| Formula | Symmetry | Case | Theory | Volume [Å³/atom] |
|---|---|---|---|---|
| Ga2BAs3 | P3m1 | ε_biax = +2.4% in the (10-10) plane | PBE+D3 | 20.9 |